Within r2SCAN meta-GGA, an O atom (neighbours Ga at 1.86 Å (which has 4 O), Ga at 1.93 Å (3 O), Zn at 2.06 Å (5 O), In at 2.51 Å (5 O); 2.58 Å from the defect) at an O vacancy holding one H (charge +1; as H on metal; the missing O was bonded to 2 In, 1 Ga and 1 Zn; nearest metals Ga at 1.8 Å, Zn at 2.2 Å, In at 2.6 Å, In at 2.8 Å and Ga at 3.3 Å) in melt-quenched amorphous InGaZnO₄ (quench rate 270 K/ps) (remark: such values missed their lab check; a learned potential made the glass) is found to have a quadrupole coupling C_Q of ¹⁷O of 2.84 MHz and a field-gradient asymmetry η of 0.53.